## Y6Al2CN (Fm-3m)
r2SCAN results
plasma frequency: 2.40 eV
rms Fermi velocity: 4.17 ×10⁵ m/s
resistivity times mean free path: 35.8 ×10⁻¹⁶ Ω m²

## CoNiZnSn (F$\bar{4}$3m, No. 216)
r2SCAN results
plasma frequency: 6.20 eV
rms Fermi velocity: 8.79 ×10⁵ m/s
resistivity times mean free path: 11.8 ×10⁻¹⁶ Ω m²
spin polarisation of current: 64 %

## ScIrZnGa (F-43m)
r2SCAN results
plasma frequency: 5.22 eV
rms Fermi velocity: 7.30 ×10⁵ m/s
resistivity times mean free path: 13.5 ×10⁻¹⁶ Ω m²

## AgAu$_2$Bi$_2$ (P4/mbm, No. 127)
r2SCAN results
plasma frequency: 5.58 eV
rms Fermi velocity: 8.49 ×10⁵ m/s
resistivity times mean free path: 14.1 ×10⁻¹⁶ Ω m²
lowest plasma frequency: 5.29 eV
highest plasma frequency: 6.12 eV
resistivity times mean free path along best axis: 11.9 ×10⁻¹⁶ Ω m²

## Pd$_6$AgAs (C2/m, No. 12)
r2SCAN results
plasma frequency: 4.49 eV
rms Fermi velocity: 4.74 ×10⁵ m/s
resistivity times mean free path: 12.8 ×10⁻¹⁶ Ω m²
lowest plasma frequency: 4.23 eV
highest plasma frequency: 4.64 eV
resistivity times mean free path along best axis: 11.2 ×10⁻¹⁶ Ω m²

## Ba$_2$TaSe$_2$S$_2$ (I4/mmm, No. 139)
r²SCAN+rVV10 results
plasma frequency: 2.57 eV
rms Fermi velocity: 5.34 ×10⁵ m/s
resistivity times mean free path: 43.2 ×10⁻¹⁶ Ω m²
lowest plasma frequency: 0.17 eV
highest plasma frequency: 3.14 eV
resistivity times mean free path along best axis: 28.8 ×10⁻¹⁶ Ω m²

## V3Rh2Pd3 (Immm)
r2SCAN results
plasma frequency: 3.03 eV
rms Fermi velocity: 2.57 ×10⁵ m/s
resistivity times mean free path: 15.6 ×10⁻¹⁶ Ω m²
lowest plasma frequency: 2.12 eV
highest plasma frequency: 3.40 eV
resistivity times mean free path along best axis: 12.7 ×10⁻¹⁶ Ω m²

## Ba$_6$IrPtAu$_2$ (R3, No. 146)
r2SCAN results
plasma frequency: 2.01 eV
rms Fermi velocity: 2.94 ×10⁵ m/s
resistivity times mean free path: 39.2 ×10⁻¹⁶ Ω m²
lowest plasma frequency: 1.96 eV
highest plasma frequency: 2.11 eV
resistivity times mean free path along best axis: 38.9 ×10⁻¹⁶ Ω m²

## YScIn$_2$ (P4/mmm, No. 123)
r2SCAN results
plasma frequency: 3.79 eV
rms Fermi velocity: 4.75 ×10⁵ m/s
resistivity times mean free path: 18.7 ×10⁻¹⁶ Ω m²
lowest plasma frequency: 3.50 eV
highest plasma frequency: 3.93 eV
resistivity times mean free path along best axis: 17.8 ×10⁻¹⁶ Ω m²

## Ag$_4$Sb (I4/m, No. 87)
r2SCAN results
plasma frequency: 5.34 eV
rms Fermi velocity: 8.37 ×10⁵ m/s
resistivity times mean free path: 15.8 ×10⁻¹⁶ Ω m²
lowest plasma frequency: 4.80 eV
highest plasma frequency: 5.59 eV
resistivity times mean free path along best axis: 14.9 ×10⁻¹⁶ Ω m²

## SrCaPd$_2$P$_2$ (P$\bar{3}$m1, No. 164)
r2SCAN results
plasma frequency: 5.04 eV
rms Fermi velocity: 6.29 ×10⁵ m/s
resistivity times mean free path: 15.4 ×10⁻¹⁶ Ω m²
lowest plasma frequency: 0.97 eV
highest plasma frequency: 6.14 eV
resistivity times mean free path along best axis: 10.8 ×10⁻¹⁶ Ω m²

## CuAu$_3$Zn$_8$ (Fmmm, No. 69)
r2SCAN results
plasma frequency: 7.36 eV
rms Fermi velocity: 10.4 ×10⁵ m/s
resistivity times mean free path: 10.1 ×10⁻¹⁶ Ω m²
lowest plasma frequency: 6.62 eV
highest plasma frequency: 7.89 eV
resistivity times mean free path along best axis: 9.13 ×10⁻¹⁶ Ω m²

## ScHfFeIr (F$\bar{4}$3m, No. 216)
r2SCAN results
plasma frequency: 3.74 eV
rms Fermi velocity: 5.32 ×10⁵ m/s
resistivity times mean free path: 19.8 ×10⁻¹⁶ Ω m²

## Ni2NbSb (P63/mmc)
r2SCAN results
plasma frequency: 1.84 eV
rms Fermi velocity: 2.85 ×10⁵ m/s
resistivity times mean free path: 44.2 ×10⁻¹⁶ Ω m²
lowest plasma frequency: 1.56 eV
highest plasma frequency: 1.96 eV
resistivity times mean free path along best axis: 39.6 ×10⁻¹⁶ Ω m²

## ScHf$_2$Ni$_4$Si$_4$ (Immm, No. 71)
r2SCAN results
plasma frequency: 2.45 eV
rms Fermi velocity: 2.29 ×10⁵ m/s
resistivity times mean free path: 23.3 ×10⁻¹⁶ Ω m²
lowest plasma frequency: 1.84 eV
highest plasma frequency: 2.73 eV
resistivity times mean free path along best axis: 18.4 ×10⁻¹⁶ Ω m²

## Y$_6$PaO$_{12}$ (R$\bar{3}$, No. 148)
r2SCAN results
plasma frequency: 0.70 eV
rms Fermi velocity: 0.64 ×10⁵ m/s
resistivity times mean free path: 71.0 ×10⁻¹⁶ Ω m²
lowest plasma frequency: 0.65 eV
highest plasma frequency: 0.72 eV
resistivity times mean free path along best axis: 66.5 ×10⁻¹⁶ Ω m²

## CrB-type HfAl (Cmcm, No. 63)
r2SCAN results
plasma frequency: 4.83 eV
rms Fermi velocity: 5.74 ×10⁵ m/s
resistivity times mean free path: 12.7 ×10⁻¹⁶ Ω m²
lowest plasma frequency: 3.60 eV
highest plasma frequency: 6.51 eV
resistivity times mean free path along best axis: 7.11 ×10⁻¹⁶ Ω m²

## Y2Rh2Zn (Immm)
r2SCAN results
plasma frequency: 4.24 eV
rms Fermi velocity: 5.27 ×10⁵ m/s
resistivity times mean free path: 15.1 ×10⁻¹⁶ Ω m²
lowest plasma frequency: 3.62 eV
highest plasma frequency: 5.22 eV
resistivity times mean free path along best axis: 10.2 ×10⁻¹⁶ Ω m²

## Sc$_6$Pt$_5$Ga (P2/m, No. 10)
r2SCAN results
plasma frequency: 4.73 eV
rms Fermi velocity: 5.27 ×10⁵ m/s
resistivity times mean free path: 12.4 ×10⁻¹⁶ Ω m²
lowest plasma frequency: 4.38 eV
highest plasma frequency: 5.03 eV
resistivity times mean free path along best axis: 11.0 ×10⁻¹⁶ Ω m²

## ordered Au$_2$In$_{0.5}$Al$_{0.5}$ (C2/m, No. 12)
r2SCAN results
plasma frequency: 7.32 eV
rms Fermi velocity: 11.7 ×10⁵ m/s
resistivity times mean free path: 11.4 ×10⁻¹⁶ Ω m²
lowest plasma frequency: 7.05 eV
highest plasma frequency: 7.47 eV
resistivity times mean free path along best axis: 11.1 ×10⁻¹⁶ Ω m²

## SrCu$_2$In$_5$ (Immm, No. 71)
r2SCAN results
plasma frequency: 4.94 eV
rms Fermi velocity: 8.83 ×10⁵ m/s
resistivity times mean free path: 18.5 ×10⁻¹⁶ Ω m²
lowest plasma frequency: 4.27 eV
highest plasma frequency: 5.81 eV
resistivity times mean free path along best axis: 13.8 ×10⁻¹⁶ Ω m²

## Sc4PtZn3 (Pmmm)
r2SCAN results
plasma frequency: 3.67 eV
rms Fermi velocity: 4.04 ×10⁵ m/s
resistivity times mean free path: 16.3 ×10⁻¹⁶ Ω m²
lowest plasma frequency: 2.86 eV
highest plasma frequency: 4.68 eV
resistivity times mean free path along best axis: 11.2 ×10⁻¹⁶ Ω m²

## Li$_4$Hg (I4/m, No. 87)
r2SCAN results
plasma frequency: 6.16 eV
rms Fermi velocity: 8.35 ×10⁵ m/s
resistivity times mean free path: 11.2 ×10⁻¹⁶ Ω m²
lowest plasma frequency: 6.05 eV
highest plasma frequency: 6.38 eV
resistivity times mean free path along best axis: 10.4 ×10⁻¹⁶ Ω m²

## Y3Au7Si4 (C2/m)
r2SCAN results
plasma frequency: 3.53 eV
rms Fermi velocity: 5.68 ×10⁵ m/s
resistivity times mean free path: 23.7 ×10⁻¹⁶ Ω m²
lowest plasma frequency: 2.96 eV
highest plasma frequency: 4.14 eV
resistivity times mean free path along best axis: 17.8 ×10⁻¹⁶ Ω m²

## NiRhAl$_2$ (P4/mmm, No. 123)
r2SCAN results
plasma frequency: 6.06 eV
rms Fermi velocity: 5.91 ×10⁵ m/s
resistivity times mean free path: 8.56 ×10⁻¹⁶ Ω m²
lowest plasma frequency: 4.68 eV
highest plasma frequency: 6.64 eV
resistivity times mean free path along best axis: 6.97 ×10⁻¹⁶ Ω m²

## Ca2CuAu4Si3 (P-4m2)
r2SCAN results
plasma frequency: 4.91 eV
rms Fermi velocity: 7.50 ×10⁵ m/s
resistivity times mean free path: 15.8 ×10⁻¹⁶ Ω m²
lowest plasma frequency: 3.87 eV
highest plasma frequency: 5.36 eV
resistivity times mean free path along best axis: 13.3 ×10⁻¹⁶ Ω m²

## La4Zn2GaAl (R-3m)
r2SCAN results
plasma frequency: 2.75 eV
rms Fermi velocity: 2.98 ×10⁵ m/s
resistivity times mean free path: 23.5 ×10⁻¹⁶ Ω m²
lowest plasma frequency: 2.52 eV
highest plasma frequency: 2.85 eV
resistivity times mean free path along best axis: 21.9 ×10⁻¹⁶ Ω m²

## Ca$_2$Pt$_4$ZnGe$_3$ (P$\bar{4}$m2, No. 115)
r2SCAN results
plasma frequency: 4.52 eV
rms Fermi velocity: 5.46 ×10⁵ m/s
resistivity times mean free path: 13.7 ×10⁻¹⁶ Ω m²
lowest plasma frequency: 3.23 eV
highest plasma frequency: 5.04 eV
resistivity times mean free path along best axis: 10.7 ×10⁻¹⁶ Ω m²

## Y6CN2S3 (C2/m)
r2SCAN results
plasma frequency: 4.12 eV
rms Fermi velocity: 6.70 ×10⁵ m/s
resistivity times mean free path: 20.3 ×10⁻¹⁶ Ω m²
lowest plasma frequency: 3.53 eV
highest plasma frequency: 4.46 eV
resistivity times mean free path along best axis: 17.8 ×10⁻¹⁶ Ω m²

## NiPd$_6$Cu$_5$ (Cmmm, No. 65)
r2SCAN results
plasma frequency: 5.18 eV
rms Fermi velocity: 6.70 ×10⁵ m/s
resistivity times mean free path: 14.1 ×10⁻¹⁶ Ω m²
lowest plasma frequency: 4.90 eV
highest plasma frequency: 5.41 eV
resistivity times mean free path along best axis: 12.8 ×10⁻¹⁶ Ω m²

## Sn3Sb2Te (Fddd)
r²SCAN+rVV10 results
plasma frequency: 6.62 eV
rms Fermi velocity: 9.87 ×10⁵ m/s
resistivity times mean free path: 11.9 ×10⁻¹⁶ Ω m²
lowest plasma frequency: 6.43 eV
highest plasma frequency: 6.73 eV
resistivity times mean free path along best axis: 11.7 ×10⁻¹⁶ Ω m²

## LaInAs (P4/nmm)
r²SCAN+rVV10 results
plasma frequency: 4.64 eV
rms Fermi velocity: 8.76 ×10⁵ m/s
resistivity times mean free path: 22.5 ×10⁻¹⁶ Ω m²
lowest plasma frequency: 2.18 eV
highest plasma frequency: 5.47 eV
resistivity times mean free path along best axis: 16.8 ×10⁻¹⁶ Ω m²